Within r2SCAN on PBEsol geometries, antisite disorder in Al3Hf (I4/mmm) (D022 structure, long-range order parameter 0.75, where 1 is ordered and 0 random) is found to have an approximate percentage of the projected density of states at EF on Hf atoms of 76 % and an approximate percentage of the projected density of states at EF on Al atoms of 24 %. Within LDA, antipolar orthorhombic (Pbca) HfO2 with Y on 6.25% of the cation sites, Ce on 3.12% of the cation sites and compensating vacancies on 1.56% of the O sites (stress-free, one quasi-random Hf29Y2CeO63 cell) (remark: not checked against measurements) is found to have an energy relative to the polar orthorhombic Pca2_1 phase of -10.0 meV per formula unit. Within ωB97M-V//r2SCAN+rVV10, the reaction Ni* + CH3CN(g) → Ni(CH3CN)* at a top Ni atom (originally bonded to 5 Cl) on (10-14) surface of NiCl2 (in-plane supercell area: 1.44 nm2) (remark: not checked against measurements) is found to have a ligand uptake energy (negative = exothermic) of -0.83 eV. Within r2SCAN+rVV10//rev-vdW-DF2, the step from cyclo[C(CH2CH3)(O)CHCHCHCH]* and O* (initial state) to cyclo[C(CH2CH3)(O)CHCCHCH]* and OH* (final state) on the Ir(211) facet (remark: not checked against measurements) is found to have a surface reaction energy ΔE, each adsorbate in its own cell of 0.72 eV. An O atom (neighbours Ga at 1.82 Å (which has 4 O), Zn at 1.91 Å (4 O), In at 2.13 Å (6 O)) in amorphous InGaZnO_x (In/Ga/Zn molar ratio 3/1/2) (defect-free, melt-quenched sample 7) was studied in LAK ΔSCF on r2SCAN geometries (remark: not checked against measurements; a learned potential made the glass), where its ΔBE(O 1s) relative to the O mean in the defect-free film equals 0.14 eV. A Ga atom (bonded to 3 C, and to O of the surface) of intact adsorbed GaEt3 on amorphous HfO2 bearing 6.7 OH groups per square nanometer (coverage 0.84 × 10¹⁴ cm⁻²) was studied in PBEsol ΔSCF on r2SCAN+rVV10 geometries (remark: not checked against measurements; one small patch, and a learned potential made the glass), where its core-level Ga 2p3/2 binding-energy shift (relative to Ga bonded to 3 C in gaseous GaEt3) equals -2.49 eV. The reaction MoCl5 → MoCl4* + Cl* at a full inhibitor layer of 3-hexyne (bound by hexyne → C6H9* + ½ H2; 3.2 per nm²) on bare Ru(0001) surface (1.57 nm² periodic slab model) was studied in optB88-vdW//r2SCAN+rVV10 (remark: not checked against measurements; an unconfirmed saddle), where its apparent barrier (transition state vs. separated reactants) equals -0.80 eV and its change in transition-state energy on inhibition, inhibited minus uninhibited, most favourable site on each surface equals 4.15 eV. Within HSE06, a Ga-on-As antisite defect in CuAu-I ordered In0.5Ga0.5As (μ_tot(q = 0) = 0 μB, μ_tot(q = -1) = 1 μB) (remark: such barriers missed their lab check, and real ones can be far lower) is found to have an Eb,n (classical, CC diagram, q = 0 before capture) of 0.05 eV, an Eb (Marcus), electron capture, q = 0 of 0.05 eV and a hole capture barrier from Marcus theory (initial charge state -1) of 0.14 eV. Within RPBE on rescaled PBEsol geometries, a large monolayer island on the (100) surface of Cu (Fm-3m) (unreconstructed, Wulff shape at 0 K from the step along [010] and the step along [011]) (remark: the same calculation in r2SCAN+rVV10 missed its lab check) is found to have a maximum-to-minimum width ratio of the island of 1.36, a proportion of the island's total edge length in steps running along [010] of 5 % and a proportion of the island's total edge length in steps running along [011] of 95 %. Within optB88-vdW//rev-vdW-DF2, MoCl4 adsorbed on Mo(110) precovered with 7.1 CH3 per nm² (1.12 nm² cell) (remark: the same calculation in rev-vdW-DF2 missed its lab check on clean surfaces; an adsorbed state may be short-lived; it may split as it lands) is found to have a ΔE_ads relative to the clean surface (positive = weaker adsorption) of 3.49 eV. Within CCSD(T)//PBE0-D3(BJ), the gas-phase reaction W(CO)5(OH2) → W(CO)4(OH2) + CO is found to have a DH_298 (bond dissociation enthalpy) of 150.4 kJ mol⁻¹. The reaction [S]* + SiH(NMe2)3 → NMe2* + [S]SiH(NMe2)2* (SiH(NMe2)3 = tris(dimethylamino)silane) at a full inhibitor layer of butanethiol (bound by BuSH → C4H9* + S* + ½ H2; 2.7 per nm²) on bare W(110) surface (1.48 nm² periodic slab model) was studied in rev-vdW-DF2//r2SCAN+rVV10 (remark: not checked against measurements; the separated products may be too high), where its ΔEr for non-interacting reactants going to non-interacting products equals 3.65 eV.